DFT results

At the optB88-vdW//rev-vdW-DF2 level, the reaction Ir(Cp)* + O* → Ir(cyclo[CCHCHCHCH])* + OH* on Ir(211) (remark: the same calculation in rev-vdW-DF2 missed its lab check) shows an E_act vs. separately adsorbed reactants of 1.22 eV.
At the r²SCAN+rVV10 level, the etch step (*Si)GeBr3 + H(g) → *Si• + GeHBr3(g) (H• breaking the last Ge-Si back bond, from the Ge side) on Si(111), with one H on each top Si atom (1.15 nm² cell) (remark: its electronic state is in doubt; the saddle covers only a later part of the step) shows a vibrational zero-point correction to ΔE‡, relative to the first structure on the path of -0.01 eV.
According to r²SCAN, polar orthorhombic (Pca21) Hf0.5Zr0.5O2 with B on 12.5% of the cation sites and compensating vacancies on 3.12% of the O sites (stress-free, one quasi-random Hf14Zr14B4O62 cell, single domain, axis 1 the long one and 3 along the polarization as counted from fluorite) (remark: not checked against measurements) has a C11 of 283 GPa, a C22 of 299 GPa, a C33 of 342 GPa, a C23 of 97 GPa, a C13 of 87 GPa and a C12 of 92 GPa.
At the r²SCAN + Landauer transport level, the Σ5 (310)[001] symmetric tilt GB in CsCl-type NiAl with Ag on Al sites (3.86 solute atoms per nm²) (remark: this method missed its lab check on pure metals' clean boundaries; the solute changed the boundary's structure; may not be converged) shows a solute contribution to the specific grain boundary resistance of 0.113 fΩ m², a specific resistance (resistance × area) of 0.688 fΩ m², an average electron reflection coefficient of 40.8 % and a conductance per area from the Landauer formula of 0.5925 ×10¹⁵ S/m².
At the rev-vdW-DF2//r²SCAN+rVV10 level, the reaction O-H* + Ti(NMe2)4 → O-Ti(NMe2)3* + HNMe2 (Ti(NMe2)4 = tetrakis(dimethylamido)titanium) at a full inhibitor layer of bis(dimethylamino)dimethylsilane (bound by SiMe2(NMe2)2 + H* → SiC4H12N* + C2H7N; 2.0 per nm²), less one molecule per cell, on amorphous TiO2 with 4.1 OH per nm² (1.46 nm² cell) (remark: not checked against measurements; one patch of a glass that a learned potential made) shows a reaction energy with the products still adsorbed, referenced to the separated reactants of -1.44 eV and a reaction energy from the separated reactants to the separated products of -0.91 eV.
According to scalar-relativistic MP2, a neutral Zr atom interacting with a neutral Lu atom in vacuum (lowest electronic state found, relative to the separate atoms) (remark: not checked against measurements) has a pair potential V(r) at r = 0.35 Å of 9587.3 eV, a pair potential V(r) at r = 1.2 Å of 82.85 eV, a pair potential V(r) at r = 1.3 Å of 52.36 eV, a pair potential V(r) at r = 1.4 Å of 33.02 eV, a pair potential V(r) at r = 1.8 Å of 3.533 eV and a pair potential V(r) at r = 2.4 Å of -1.019 eV.
According to ωB97M-V/SMD//B3LYP-D4, the aqueous cleavage of the Si-Si bond of Si(SiH3)(PH2)(OH)-SiH3 (a cluster model of silicon with phosphorus) by OH⁻ (3 further explicit waters, etchant at 1 mol/L, associative path) (remark: this method missed its lab check) has an activation free energy at 25 °C (largest rise from the reactants or any earlier minimum) of 58.1 kJ mol⁻¹, a decadic logarithm of the Eyring–Polanyi rate per bond in s⁻¹ at 25 °C with etchant at 1 mol dm⁻³ of 2.6 and a log10 k_Eyring (second order, per bond, k in L mol⁻¹ s⁻¹, dilute limit, 25 °C) of 5.7.
At the ωB97X-D3(BJ) level, the activated complex through which IrF6 and BCl3 exchange ligands in the gas phase to form IrClF5 and BCl2F (quartet path, step 2 of 2) shows a r(B–F) for the bond made in the reaction of 1.43 Å and a Mayer bond order of the new B–F bond made by the reaction of 0.92.
At the r²SCAN level, O-site F in amorphous In-Ga mixed oxide ([In]:[Ga] = 3:1) (charge +1, as a fluoride ion, with F bonded to Ga at 2.08 Å, In at 2.21 Å, In at 2.22 Å, In at 2.45 Å) (remark: a learned potential made the glass) shows a highest harmonic frequency from a partial Hessian of the defect atoms only of 403 cm⁻¹ and a Bader charge q_Bader of that F of -0.80 e.
According to r²SCAN + T-matrix and Boltzmann transport, the point defect P_N in beta-Si3N4 (6h N site, charge +1, 1 unpaired electron, no free-carrier scattering, 1e20 defects/cm³, 300 K, relaxation-time approximation) (remark: this method missed its lab check on dopants that give free carriers; the defect's scattering is probably a little low; leaves out scattering by the defect's spin or reorientation; this method makes the pure crystal's conductivity far too high) has a cut-off frequency below which phonon modes account for 50% of the lattice heat conduction of 3.9 THz and a phonon mean free path ℓ at which the normalised accumulated κ is 50% of 100 nm.
According to rev-vdW-DF2//r²SCAN+rVV10, the reaction O-H* + MoO2Cl2 → O-MoO2Cl* + HCl at a full inhibitor layer of trimethoxy(propyl)silane (bound by Si(nPr)(OMe)3 + H* → SiC5H13O2* + CH4O; 1.6 per nm²), less one molecule per cell, on amorphous Ta2O5 surface with an OH density of 4.7 nm⁻² (1.27 nm² cell) (remark: not checked against measurements; one patch of a glass that a learned potential made; the slab has a lower form) has a reaction energy from the separated reactants to the separated products of -0.07 eV.
According to r²SCAN+rVV10, a C atom (bonded to H and 2 C; one of 5 alike) of intact adsorbed aniline on pristine monoclinic ZrO2(-111) (coverage 0.75 per nm²) has a C–H bond length of 1.08 Å, a carbon–carbon bond length of 1.39 Å and a height relative to the topmost heavy atom of the surface before adsorption of 2.3 Å.
According to PBEsol, Hf0.5Zr0.5O2:Ta,N (P21/c monoclinic) with 3.12% cation-site Ta and 1.56% anion-site N (stress-free, one quasi-random Zr16Hf15TaO63N cell) (remark: not checked against measurements) has a shortest axis of the pseudocubic unit cell of 5.112 Å, an intermediate axis length of the pseudocubic unit cell of 5.183 Å and a largest pseudocubic lattice parameter of 5.290 Å.
At the transition-state theory on r²SCAN+rVV10 level, Mo(CO)6 adsorbed on a full inhibitor layer of benzotriazole (bound by benzotriazole + OH* → C6H4N3* + H2O; 2.1 per nm²), less one molecule per cell, on amorphous SiO2 with 4.1 OH per nm² (1.45 nm² cell, gas at 10 Pa) (remark: not checked against measurements; one patch of a glass that a learned potential made; the reference layer relaxed to a lower form; the slab has a lower form; with estimated vibrations) shows a log₁₀ of the equilibrium fractional surface coverage of the undissociated molecule at 250 °C, reactions excluded of -7.8.
According to r²SCAN+rVV10, Ga on W's site in 2H-WS2 [P63/mmc] (remark: a lower state may be missing; the spin is unsure) has a number of unpaired electrons in the 0 charge state of 1 and a Ga local moment for q = 0 (PAW sphere) of 0.00 μB.
At the PBE0-D3(BJ) level, the gas-phase reaction TeH(SH) → Te + H2S shows an imaginary frequency of the transition state (absolute value) of 734 cm⁻¹, a RTS(Te-H) for bond breaking of 1.900 Å, a RTS(Te-S) for bond breaking of 2.528 Å and a r‡(S···H), forming of 1.552 Å.
According to r²SCAN ΔSCF on r²SCAN+rVV10 geometries, a surface Ni atom (bonded to 5 Si, and to Ga of the adsorbate; 0.1 Å below the adsorbate-free surface's top heavy atom) beside intact adsorbed GaEt3 on clean NiSi(010) slab (Miller indices referred to the Pnma cell with b shortest) (coverage 0.89 per nm²) (remark: its lab check passed, but had no case like this; the thin slab distorts; the surface is metastable, as it has a lower form; partly dissociated, with a bond stretched by over 18%; its calibration, in a metal, may not carry over; at best metastable, as a reacted form is lower) has a Ni 2p3/2 core-level binding energy relative to EF (calibrated against one experimental peak) of 853.16 eV.
At the transition-state theory on optB88-vdW//r²SCAN+rVV10 level, the reaction InMe3 → InCH3* + CH3* + CH3* (in which further bonds part too; InMe3 = trimethylindium) on bare (110) face of molybdenum (1.12 nm² cell, gas at 10 Pa) (remark: r2SCAN+rVV10 missed its lab check on sticking probabilities; an upper limit; no saddle was found; other bonds change too) shows a base-10 logarithm of the per-site net rate in s⁻¹ at 150 °C, assuming no competing reactions of 4.3, a base-10 logarithm of the per-site net rate in s⁻¹ at 250 °C, assuming no competing reactions of 4.3, a base-10 logarithm of the per-site net rate in s⁻¹ at 350 °C, assuming no competing reactions of 4.2 and a base-10 logarithm of the per-site net rate in s⁻¹ at 450 °C, assuming no competing reactions of 4.2.
At the ωB97M-V//ωB97X-D3(BJ) level, the dipolar dissociation (DD) channel e⁻ + TaCl3I → Cl⁻ + [TaCl2I]⁺ + e⁻ (gas phase) (remark: not checked against measurements) shows a thermochemical threshold at 0 K of 8.26 eV.
According to DD-r²SCAN, the point defect N_Ga in GaN (net spin 1 μB at charge +1 and 0 μB at charge 0) (remark: such values missed their lab check) has a Franck–Condon shift dFC in charge state +1, from the geometry of charge state 0 of 0.69 eV, a Huang-Rhys parameter for charge state +1, from the relaxed geometry of charge state 0 of 16, an effective vibrational quantum ħΩ at charge +1 along the generalized coordinate Q between charge states +1 and 0 of 38 meV, a Franck–Condon shift dFC in charge state 0, from the geometry of charge state +1 of 0.67 eV, a Huang-Rhys parameter for charge state 0, from the relaxed geometry of charge state +1 of 17 and an effective vibrational quantum ħΩ at charge 0 along the generalized coordinate Q between charge states +1 and 0 of 34 meV.
According to r²SCAN, the (C_i–P_Si) defect complex in 4H-SiC (4H polytype, charge -1, on the Si site with 4 C at 1.89 to 1.90 Å, atom: Si with 5 C at 1.84 to 2.08 Å, 2.1 Å from the defect) has a ground-state q_Bader(Si) of 2.78 e and a change in Si Bader charge relative to the perfect crystal of 0.05 e.
According to HSE06 (relaxed in HSE06), the N_O defect in amorphous InGaZnO4 with a low mass density of 5.24 g cm⁻³ (at an O site originally bonded to Zn at 1.99 Å, Zn at 2.00 Å, In at 2.05 Å, In at 2.16 Å) (remark: a learned potential made the glass; not checked against measurements, and a related check on crystals missed; the RPA puts such levels lower in energy; one site in one model) has a (+1/−1) transition level below the conduction band of 0.97 eV.
According to HISS, a Si dangling bond (backed by three Si) with added H near the interface of HfO2/SiO2 on Si(001) (model 2) (0.8 Å into the Si from interface 1, the upper (001) face of Si against SiO2) (remark: one site in one model; a lower structure may be missing; the same calculation in HSE06 missed its lab check) has a passivation energy relative to H2 molecules (negative if exothermic) with the Fermi level at Si midgap of -1.24 eV.
At the r²SCAN with semicore states level, an O atom (bonded to 4 Ga at 1.91 to 2.23 Å) in amorphous-phase Ga2O3 (defect-free, quenched sample 2) (remark: such values missed their lab check; a learned potential made the glass) shows a ¹⁷O C_Q of -2.10 MHz.